Sc3Ru3SiSb2 (space group P-62m), 99Ru Mössbauer spectrum
functional: r2SCAN
Ru IS vs. Ru metal: -0.44 mm/s
Ru quadrupole interaction eQV_zz: 0.18 mm/s
principal EFG component V_zz at the Ru site: 2.38 ×10²¹ V/m²
electric field gradient asymmetry η at the ruthenium nucleus: 0.47

Nb4FeGe (space group P4/mcc)
functional: r2SCAN
Ge 4p PDOS per atom integrated over occupied states: 2.9
occupied Ge 4p band centre relative to E_F: -3.79 eV

Tl2PaU2Se6 (thallium protactinium uranium selenide) (space group C2/m)
functional: r²SCAN+rVV10
electron effective mass m*: 1.90 m_e

intermetallic YV2Fe10 (space group Immm)
functional: r2SCAN
PDOS(E_F) of yttrium 4d orbitals per eV per atom of Y: 0.29
PDOS(E_F) of vanadium 3d orbitals per eV per atom of V: 0.55
PDOS(E_F) of iron 3d orbitals per eV per atom of Fe: 0.43

UCuGe (uranium copper germanide) (space group P-6m2)
functional: r2SCAN
ρ: 10.4 g/cm³

Sr3AlN3 (strontium aluminum nitride) (space group P21/c)
functional: r2SCAN
electron effective mass m*: 0.31 m_e

CaYNi10 (space group Pmmm)
functional: r2SCAN
PDOS(E_F) of calcium 3d orbitals per eV per atom of Ca: 0.15
PDOS(E_F) of yttrium 4d orbitals per eV per atom of Y: 0.25
PDOS(E_F) of nickel 3d orbitals per eV per atom of Ni: 0.74

SrMg6Zn6 (space group Immm)
functional: r2SCAN
hyperbolic bandwidth: 0.00 eV
mean ε2 over 800–2500 nm (interband only, no Drude term): 62

GdVF6 (space group Fm-3m)
functional: r²SCAN+U
mean Bader effective charge Q_B of Gd: 2.39 e
mean Bader effective charge Q_B of V: 2.17 e
mean Bader effective charge Q_B of F: -0.76 e

intermetallic YScMgAl (space group F-43m)
functional: r2SCAN
unscreened plasma energy of the conduction electrons: 3.12 eV
lowest bulk plasmon energy: 4.69 eV
interband absorption edge: 0.48 eV
width of the transparency window above the plasmon: 0.00 eV
localised surface plasmon Q factor (−ε_1/ε_2) for 633 nm light: 0.10
solar energy absorption of an opaque layer: 45 %

C17H16ClN2O2P (space group P-1)
functional: r²SCAN+rVV10
O 2p PDOS per atom integrated over occupied states: 5.0
DOS-weighted average of E − E_VBM over occupied O 2p states: -2.60 eV
N 2p PDOS per atom integrated over occupied states: 3.7
DOS-weighted average of E − E_VBM over occupied N 2p states: -5.93 eV
Cl 3p PDOS per atom integrated over occupied states: 5.0
DOS-weighted average of E − E_VBM over occupied Cl 3p states: -3.53 eV

intermetallic Ti12CoZn3 (space group P4/mmm)
functional: r2SCAN
nearest-neighbour bond length d(Ti–Co): 2.73 Å
shortest Ti–Ti bond length: 2.73 Å
nearest-neighbour bond length d(Ti–Zn): 2.83 Å

MnSb2O6Te (space group C2/c)
functional: r²SCAN+U
mean atomic volume: 15.0 Å³/atom

Mn2O3F (space group Cmcm)
functional: r²SCAN+U
magnetization M: 1.17 Bohr magnetons per atom

Cs2TlCd2F7 (space group I4/mmm)
functional: r2SCAN
Cd 4d PDOS per atom integrated over occupied states: 9.9
DOS-weighted average of E − E_VBM over occupied Cd 4d states: -5.10 eV
F 2p PDOS per atom integrated over occupied states: 5.8
DOS-weighted average of E − E_VBM over occupied F 2p states: -1.72 eV

NiTiAsO6 (space group P-31c)
functional: r²SCAN+U
mean Bader effective charge Q_B of Ni: 1.47 e
mean Bader effective charge Q_B of Ti: 2.39 e
mean Bader effective charge Q_B of As: 2.88 e
mean Bader effective charge Q_B of O: -1.12 e